DFT results

crystal, symmetry, system, method, computed band gap E_g [eV]
monoclinic ordered Ga0.5Al0.5BP2, "Pm, monoclinic", -, r²SCAN, 0.77
orthorhombic ordered Hf0.5Zr1.5CN, "Pmmm, orthorhombic", at the lattice parameters of HfTi3C2N2, HSE12, 0.00
rhombohedral caesium hexafluorobromate, "R-3m, rhombohedral", +1.5% biaxial strain parallel to (11-20), AM05, 4.09
tetragonal LiYSe2, "P4/mmm, tetragonal", -, evGW@r2SCAN, 1.78